Computed values

Na$_{2}$BaPbSb$_{2}$ (space group #26) was studied in r2SCAN+rVV10, where its calculated least direct gap equals 0.74 eV and its calculated band gap with spin-orbit coupling equals 0.12 eV.

Within r2SCAN+rVV10, C$_{9}$H$_{11}$N$_{3}$O$_{4}$ (space group #4) is found to have a calculated least direct gap of 2.39 eV.

Within r2SCAN+rVV10, Cs(NH$_{3}$)OH (space group #12) is found to have a calculated least direct gap of 4.38 eV.

Within HSE06 hybrid DFT, CsMgPuS$_{3}$ (space group #63) is found to have a calculated least direct gap of 3.16 eV.

Cs$_{2}$Pd$_{2}$RhS$_{4}$ (space group #69) was studied in HSE06 hybrid DFT, where its calculated least direct gap equals 1.46 eV.

Within HSE06 hybrid DFT, Ba$_{5}$(AsO$_{4}$)$_{2}$(SO$_{4}$)S (space group #6) is found to have a calculated least direct gap of 3.84 eV and a calculated band gap with spin-orbit coupling of 3.84 eV.

Na$_{2}$PmYS$_{4}$ (space group #10) was studied in HSE06 hybrid DFT (remark: 4f levels left out), where its calculated least direct gap equals 3.15 eV.

PaSn2Se4 (space group Pbam) was studied in r2SCAN+rVV10, where its calculated least direct gap equals 0.67 eV and its calculated band gap with spin-orbit coupling equals 0.45 eV.

Within HSE06 hybrid DFT, Mg$_{3}$MnI$_{8}$ (space group #166) is found to have a calculated least direct gap of 3.78 eV and a calculated band gap with spin-orbit coupling of 3.71 eV.

Within HSE06 hybrid DFT, Rb$_{2}$CaCeS$_{4}$ (space group #10) is found to have a calculated least direct gap of 2.36 eV, a calculated band gap with spin-orbit coupling of 2.02 eV and a calculated least direct gap with spin-orbit coupling of 2.25 eV.

Na2Mn2Cl7 (space group C2/m) was studied in HSE06 hybrid DFT, where its calculated least direct gap equals 1.22 eV.

NaTlPuCl$_{6}$ (space group #163) was studied in HSE06 hybrid DFT, where its calculated least direct gap equals 1.98 eV.

CoIrAsO$_{6}$ (space group #163) was studied in HSE06 hybrid DFT, where its calculated least direct gap equals 0.62 eV.

Rb3ScS3 (space group C2/m) was studied in HSE06 hybrid DFT, where its calculated least direct gap equals 3.66 eV and its calculated band gap with spin-orbit coupling equals 3.61 eV.

KNa$_{2}$AsO$_{4}$ (space group #31) was studied in HSE06 hybrid DFT, where its calculated least direct gap equals 5.52 eV and its calculated band gap with spin-orbit coupling equals 5.45 eV.

BiGaAl2S6 (space group C2/c) was studied in HSE06 hybrid DFT, where its calculated least direct gap equals 3.02 eV, its calculated band gap with spin-orbit coupling equals 2.37 eV and its calculated least direct gap with spin-orbit coupling equals 2.39 eV.

Within GW (G0W0 from r2SCAN), CdZnS2 (space group I-42d) is found to have a calculated least direct gap of 2.88 eV, a quasiparticle weight at valence top of 0.77, a quasiparticle weight at conduction bottom of 0.81, a calculated band gap with spin-orbit coupling of 2.87 eV and a calculated least direct gap with spin-orbit coupling of 2.87 eV.

Within r2SCAN+rVV10, KNaMoS4 (space group P21/m) is found to have a calculated least direct gap of 1.57 eV.

Within HSE06 hybrid DFT, C$_{6}$H$_{8}$NNaO$_{5}$ (space group #46) is found to have a calculated least direct gap of 2.84 eV and a calculated band gap with spin-orbit coupling of 2.78 eV.

C23H29O4P (space group P1) was studied in HSE06 hybrid DFT, where its calculated least direct gap equals 5.27 eV and its calculated band gap with spin-orbit coupling equals 5.25 eV.

RbCeCr2O8 (space group C2/m) was studied in r2SCAN+U, where its calculated least direct gap equals 0.26 eV.

Within r2SCAN+rVV10, Li$_{2}$(O$_{2}$)Br$_{2}$ (space group #12) is found to have a calculated least direct gap of 2.24 eV.

Within HSE06 hybrid DFT, Rb$_{2}$TlCu$_{2}$F$_{7}$ (space group #139) is found to have a calculated least direct gap of 3.67 eV.

Within HSE06 hybrid DFT, Na$_{2}$Sn(C$_{2}$O$_{4}$)$_{2}$ (space group #15) is found to have a calculated least direct gap of 4.14 eV, a calculated band gap with spin-orbit coupling of 4.10 eV and a calculated least direct gap with spin-orbit coupling of 4.14 eV.